Simulation summary

Calculations on a free-standing (110) film of 6 cation layers cut from tetragonal (P42/nmc) ZrO2 (indexed on a 3.6 × 3.6 × 5.2 Å cell, at -1.5% biaxial strain, bare) with r2SCAN+rVV10 (remark: not checked against measurements; it may have no barrier to the lower form; only metastable) yield an average nearest-neighbour bond length in cation plane 1 counted inwards from the surface (mean of upper and lower faces) of 2.073 Å, an average nearest-neighbour bond length in cation plane 2 counted inwards from the surface (mean of upper and lower faces) of 2.147 Å and an average nearest-neighbour bond length in cation plane 3 counted inwards from the surface (mean of upper and lower faces) of 2.155 Å. With PBEsol + Landauer transport, we obtain for Ta at the (11-22)[1-100] symmetric tilt boundary in hexagonal close-packed Ru (replacing Ru, 4.23 solute atoms per nm²) (remark: the same calculation in r2SCAN missed its lab check on pure metals' clean boundaries; may not be converged) an excess specific resistance relative to the clean boundary of 0.164 fΩ m², a RA product of 0.558 fΩ m², a mean electron reflectivity of 48.2 % and a Landauer G/A of 0.8650 ×10¹⁵ S/m². Calculations on an m-Hf0.5Zr0.5O2 (011) slab in vacuum (P21/c, 7 cation layers) (alternately stacked hafnium and zirconium planes, uncoated) with r2SCAN+rVV10 (remark: not checked against measurements) yield an effective coordination number (ECoN) of cation layer 7 from the higher-vacuum-level surface of 5.2. Calculations on the step in which adsorbed CH3C(CH)CH2 and adsorbed O react to give adsorbed CH3C(CH)CH and adsorbed OH on Mo(110) with harmonic transition-state theory on optB88-vdW//rev-vdW-DF2 (remark: the same calculation in rev-vdW-DF2 missed its lab check on barriers) yield a common logarithm of the rate constant of the forward reaction in s⁻¹ per site, at 200 °C and unit coverages of -0.2, a common logarithm of the rate constant of the forward reaction in s⁻¹ per site, at 300 °C and unit coverages of 2.1, a common logarithm of the rate constant of the forward reaction in s⁻¹ per site, at 400 °C and unit coverages of 3.7 and a log10 of the reverse rate constant in s⁻¹ at 300 °C, per site at unit coverages of 7.5. With binary-encounter-Bethe (BEB) theory on Hartree-Fock orbitals with an ωB97M-V threshold, we obtain for gaseous GaH3(CO) (name: carbonyltrihydridogallium) (remark: not checked against measurements) a peak value of the total electron ionisation cross-section Q_ion of 6.86 Å² and an electron energy E_max at peak ionization cross section of 78 eV. Calculations on the Ge_Nb defect 1.2 Å beneath the Si-terminated (10-12) surface of NbSi2 (structural relaxation displaces germanium from the site) with rev-vdW-DF2 yield a Ge height above the topmost atoms of the clean surface of 0.15 Å, an off-center displacement of Ge of 2.05 Å, a distance from the germanium atom to its nearest silicon neighbor of 2.38 Å, a distance from the germanium atom to its nearest niobium neighbor of 2.65 Å, a Bader net atomic charge Q(Ge) of -0.11 e and a maximum atomic displacement d_max in the host of 1.13 Å. Calculations on InGaZnO4 (space group R3m) doped with 3.1×10²¹ cm⁻³ La on 25% of the Zn sites (crystalline, Ga and Zn in distinct layers, ordered neutral dopants, lattice constants fixed at pristine r2SCAN values, SOC neglected) with TASK on r2SCAN geometries (remark: not checked against measurements) yield an electron–dopant scattering potential (rms matrix element × cell volume) for states 1.12 Å⁻¹ apart and 2.69 eV from the band edge of 52 eV Å³. Calculations on H on O's site in a stack of orthorhombic Hf0.5Zr0.5O2 between W(001) electrodes with 6.0 more O per nm² (1.2 Å from the electrode's outer plane at interface 1, at a site bonded to 1 W + 2 Zr, 7.5×10¹³ per cm²) with GGA-PBEsol (remark: one site in one model; the defect moves or rebonds away from this site; includes another atom's leaving its site; includes a wider rearrangement of the stack; not checked against measurements) yield a defect formation energy at the electrode Fermi level, referenced to H2 and O2 molecules of 3.25 eV.